Simulation summary

Fe2VGa intermetallic in No. 123; DFT-r2SCAN; Neel temperature: 754 K; mean field temperature: 1050 K; Curie Weiss temperature: 797 K; magnon bandwidth: 538 meV; fastest magnon speed: 29 km/s